| Crystal | Case | Functional | Remark | Result |
|---|---|---|---|---|
| barrier-top configuration for O diffusion into stepped Rh(211) | the most weakly bound atom of an adsorbed layer of 9.9 O atoms/nm² (7 per cell), with the others left on the surface, between its most stable site up to 2.15 Å deep and that 2.15 to 4.3 Å deep | rev-vdW-DF2 | a whole plane shifted sideways, so it may depend on the slab's size | frozen-host vibration frequency of the oxygen atom for the softer of its two modes transverse to the path 606 cm⁻¹; higher of the two O vibrational frequencies perpendicular to the path (host atoms fixed) 635 cm⁻¹ |
| transition state for O penetration into the Ru(0001) surface | the most weakly bound atom of an adsorbed layer of 15.7 O atoms/nm² (9 per cell), with the others left on the surface, between its most stable site up to 2.15 Å deep and that 2.15 to 4.3 Å deep | rev-vdW-DF2 | - | frozen-host vibration frequency of the oxygen atom for the softer of its two modes transverse to the path 693 cm⁻¹; higher of the two O vibrational frequencies perpendicular to the path (host atoms fixed) 729 cm⁻¹ |
| additional O atom in a-MoN | in one cell, at the most stable site, with nearby atoms Mo 2.11, Mo 2.12, Mo 2.12, Mo 2.15 Å away | r2SCAN | a most stable site has a host atom moved to another place, and a lower one may have been missed; a learned potential made the glass | wavenumber of the lowest of three localised oxygen modes in a rigid host 393 cm⁻¹; second-highest of the three vibrational frequencies of O in the frozen host 458 cm⁻¹; highest of the three O vibrational frequencies with host atoms fixed 515 cm⁻¹ |
| subsurface interstitial O under the Co/Si-terminated CoSi2(110) surface | the most weakly bound atom of an adsorbed layer of 4.9 O atoms/nm² (4 per cell), with the others left on the surface, most stable site 2.15 to 4.3 Å deep | rev-vdW-DF2 | - | wavenumber ν̃ of the lowest of three localised oxygen vibrations in a static lattice 162 cm⁻¹; O vibrational frequency (second highest of three modes, frozen lattice) 470 cm⁻¹; highest of the three vibrational frequencies of O (host atoms fixed) 737 cm⁻¹ |
| W(110) with subsurface interstitial O | the most weakly bound atom of an adsorbed layer of 10.5 O atoms/nm² (6 per cell), with the others left on the surface, most stable site 2.15 to 4.3 Å deep | rev-vdW-DF2 | - | wavenumber ν̃ of the lowest of three localised oxygen vibrations in a static lattice 430 cm⁻¹; O vibrational frequency (second highest of three modes, frozen lattice) 660 cm⁻¹; highest of the three vibrational frequencies of O (host atoms fixed) 757 cm⁻¹ |
| transition state for O diffusion into Si-terminated Mo3Si(110) | the most weakly bound atom of an adsorbed layer of 10.3 O atoms/nm² (7 per cell), with the others left on the surface, between its most stable site up to 2.15 Å deep and that 2.15 to 4.3 Å deep | rev-vdW-DF2 | - | frozen-host vibration frequency of the oxygen atom for the softer of its two modes transverse to the path 598 cm⁻¹; higher of the two O vibrational frequencies perpendicular to the path (host atoms fixed) 652 cm⁻¹ |
| subsurface interstitial O beneath the Mo/Si-terminated tetragonal MoSi2(110) surface | the most weakly bound atom of an adsorbed layer of 9.3 O atoms/nm² (5 per cell), with the others left on the surface, most stable site up to 2.15 Å deep | rev-vdW-DF2 | metastable, as a structure with a displaced host atom lies lower | wavenumber ν̃ of the lowest of three localised oxygen vibrations in a static lattice 260 cm⁻¹; O vibrational frequency (second highest of three modes, frozen lattice) 326 cm⁻¹; highest of the three vibrational frequencies of O (host atoms fixed) 720 cm⁻¹ |
| atomic O on the Ni/Si-terminated NiSi(010) surface | axes b < a < c, the most weakly bound atom of an adsorbed layer of 10.4 O atoms/nm² (6 per cell), with the others left on the surface, most stable site | rev-vdW-DF2 | - | wavenumber ν̃ of the lowest of three localised oxygen vibrations in a static lattice 221 cm⁻¹; O vibrational frequency (second highest of three modes, frozen lattice) 555 cm⁻¹; highest of the three vibrational frequencies of O (host atoms fixed) 761 cm⁻¹ |